Calculated properties

1. As2Se3 in P-3m1: r2SCAN+SOC (remark: The undoped crystal's own electrons and holes change the coefficient by 10 μV/K or more up to 10¹⁸ per cm³ at 600 K and up to 10¹⁹ at 900 K, and the second set's often at heavier doping and lower temperature too. Those values, of which some even have their sign reversed, hang on the gap, and on giving electrons and holes the same relaxation time. r2SCAN usually makes a gap too narrow. HSE06 gives these bands a gap of 0.83 eV) undoped conductivity σ divided by scattering time τ at 600 K 0.032 ×10¹⁸ per Ω m s, undoped conductivity σ divided by scattering time τ at 900 K 0.46 ×10¹⁸ per Ω m s
2. CuBSeS in Cc, valence-band holes: HSE06+SOC absolute Seebeck coefficient S(T = 300 K) at doping level N = 1e+18 cm⁻³ 421 μV/K, absolute Seebeck coefficient S(T = 300 K) at doping level N = 1e+19 cm⁻³ 232 μV/K, absolute Seebeck coefficient S(T = 300 K) at doping level N = 1e+20 cm⁻³ 92 μV/K, absolute Seebeck coefficient S(T = 300 K) at doping level N = 1e+21 cm⁻³ 42 μV/K
3. MgTiF₆ (magnesium hexafluorotitanate) in Fm3̄m: r²SCAN formation energy from the elements -3.8 eV atom⁻¹
4. In₃TlNa₄O₈ in R3̄m: r²SCAN √⟨u_c²⟩ of O at 298 K 0.082 angstrom, r.m.s. amplitude of thermal vibration of O transverse to the c-axis at T = 298 K 0.077 angstrom